Calculated properties

[HSE06] MgCrH6 (space group R-3): calculated energy band gap = 0.00 eV
[PBEsol0] CBr3F (space group Pnma): calculated energy band gap = 5.40 eV
[LDA] Mo2Al3 (space group I4/mmm), at 4.5 GPa: volume per atom = 14.4 Å³/atom
[HSE06] PtAsS (space group P213), on the lattice of PtSbS: calculated energy band gap = 0.00 eV
[PBEsol] MgIrF6 (space group R-3): bulk modulus = 24 GPa
[HSE06] NaLiScSbS4 (space group P2/m): calculated energy band gap = 2.11 eV
[HSE06+D3(BJ)] SnPt3Te8 (space group P-3m1), -1% biaxial strain in the (0001) plane: electronic density of states near the Fermi level (within about 0.4 eV) = 0.275 states/eV per atom
[WC] CaLiSeF (space group P4/nmm): C33 = 85.27 GPa, C44 = 32.88 GPa, ν (Hill average) = 0.249, aggregate compressional wave velocity V_P = 5.235 km/s, speed of sound (shear waves, polycrystal) = 3.027 km/s, θ_D from elastic constants = 390.8 K
[HSE06] MgSb4Te7 (space group P-3m1): calculated energy band gap = 0.57 eV
[PBEsol] Ag3AuCd2O8 (space group P-1), -2.4% biaxial strain in the (010) plane: volume per atom = 12.1 Å³/atom
[PET-OMAD-S (machine-learned potential)] ZrNbSi2As2 (space group P4mm): volume per atom = 16.7 Å³/atom
[r²SCAN] Au4Ag (space group I4/m): ΔE_f = -0.05 eV per atom